Simulation summary

| Crystal | Symmetry | System | Theory | Result |
|---|---|---|---|---|
| S1 Se1 Zr1 | P3m1 | in the unit cell of SnSSe | MACE-MPA-0+D3(BJ) (machine-learned potential) | bulk elastic modulus 29 GPa |
| Al1 In1 N3 Sc1 | Imm2 | - | SevenNet-l3i5 (machine-learned potential) | ΔE_f -0.8 eV/atom |